Task: estimate the r²SCAN ΔSCF on r²SCAN+rVV10 geometries result for a surface Hf atom (bonded to 6 O, and to N of the adsorbate; 1.5 Å below the adsorbate-free surface's top heavy atom) beside the adsorbed product of the step O-H* + O-Hf(NEt2)3* → (O)2Hf(NEt2)2* + HNEt2 (earlier: Hf(NEt2)4 binds at O-H and loses NEt2 as HNEt2) on OH-terminated m-HfO2(-111) (terminal OH: 2.3 nm⁻², bridging OH: 2.3 nm⁻²) (adsorbate coverage of 0.76 per nm²) (remark: its lab check passed, but had no case like this; its calibration, in a metal, may not carry over; the product may have lower forms; less sure for a transition metal in a compound).
Answer: hafnium 4f7/2 ionisation energy referred to the adsorbate-free surface's vacuum level after calibration against a single measured line 21.16 eV